Computed values

Within r2SCAN+D3(BJ), a Ge atom occupying a Si lattice site in tetragonal silicon(IV) oxide (I4/mcm, no. 140) (sublattice concentration 1/8) is found to have a unit cell dimension a of 5.599 Å, a c-axis lattice parameter of 4.751 Å, a doped-site bond distance d_avg, averaged over the 4 nearest neighbours of 1.780 Å and a relative change in mean atomic volume of 1.071 %.

tetragonal rutile tin(IV) oxide was studied in HSE06@PBE, where its theoretical Eg equals 2.75 eV. In the lab, it shows a band gap of 3.5 eV (approximate).

The (100) surface of Cs2PdI6 (I4/mmm) (18.5 Å film) was studied in PET-MAD-S 1.6 (machine-learned potential), where its surface formation energy equals 0.12 J/m².

The (100) surface of orthorhombic WHfO4 (Pmn21, no. 31) (d_slab = 7.6 Å) was studied in r²SCAN (remark: doubtful: it includes the strain energy of another functional's geometry), where its surface formation energy equals 1.50 J/m².